Simulation summary

Within DFT (PBEsol), Ag2SrGe2 (No. 139) (remark: not checked against measurements) is found to have an a-axis ρ₀λ figure of merit in the constant-mean-free-path approximation of 18.0 ×10⁻¹⁶ Ω m², a product of bulk resistivity and electron mean free path for current along c, with constant mean free path of 10.8 ×10⁻¹⁶ Ω m² and a (ρ₀λ)_avg, average over transport directions, constant mean free path of 14.8 ×10⁻¹⁶ Ω m².
Within HSE06 hybrid DFT, Mo3Se4 (No. 148) (geometry optimized at the r²SCAN level) (remark: this method found a gap on its coarse mesh, which may be false) is found to have an a-axis ρ₀λ figure of merit in the constant-mean-free-path approximation of 107 ×10⁻¹⁶ Ω m², a product of bulk resistivity and electron mean free path for current along c, with constant mean free path of 198 ×10⁻¹⁶ Ω m² and a resistivity-mean free path product ρλ in the constant-λ approximation (from the orientationally averaged conductivity) of 127 ×10⁻¹⁶ Ω m².
Within DFT (PBEsol), ZrIrSn (P-62c) (r2SCAN structure) is found to have an a-axis ρ₀λ figure of merit in the constant-mean-free-path approximation of 84.1 ×10⁻¹⁶ Ω m², a product of bulk resistivity and electron mean free path for current along c, with constant mean free path of 17.1 ×10⁻¹⁶ Ω m² and a resistivity-mean free path product ρλ in the constant-λ approximation (from the orientationally averaged conductivity) of 36.4 ×10⁻¹⁶ Ω m².
Nb7P4 (No. 12) (r2SCAN-relaxed structure, b < c < a) was studied in HSE06 hybrid DFT, where its resistivity-mean free path product ρλ in the constant-λ approximation (from the orientationally averaged conductivity) equals 22.0 ×10⁻¹⁶ Ω m².